Calculations on NaBa3Mg8(PO4)8 (P-1) with r²SCAN0 yield a density of 2.96 g/cm³ and an energy above competing phases of 79 meV/atom. Calculations on half-Heusler ZrNiSn (F-43m) with r2SCAN yield a density of 7.81 g/cm³ and a cohesive energy of 5.29 eV/atom. As measured, ZrNiSn (F-43m) has a density of 7.81 g/cm³ (MgAgAs type, X-ray density, X-ray powder diffraction).